Computed values

| Formula | Symmetry | System | Method | Remark | Base-10 logarithm of the number of vacancies per host atom needed to bind half of the fluorine atoms at 100 °C | Base-10 logarithm of the number of vacancies per host atom needed to bind half of the fluorine atoms at 400 °C | Base-10 logarithm of the number of vacancies per host atom needed to bind half of the fluorine atoms at 800 °C |
|---|---|---|---|---|---|---|---|
| Co | P6$_3$/mmc, hexagonal | F trapped at a vacancy, FM spin configuration | RPBE | not checked against measurements | -37.7 | -21.4 | -13.8 |